{"compound": "monoclinic Co2MnS6", "space_group": "P2_1/c", "method": "GGA-PBE", "average volume per atom [A^3/atom]": 13.7}
{"compound": "TaWMoN", "space_group": "P4/nmm", "method": "GGA-PBE", "average volume per atom [A^3/atom]": 13.4}
{"compound": "tetragonal ScBeSiP", "space_group": "P4/nmm", "method": "r²SCAN", "average volume per atom [A^3/atom]": 14.6}
{"compound": "K2OsTaO6", "space_group": "Imma", "method": "r2SCAN+rVV10", "average volume per atom [A^3/atom]": 14.3}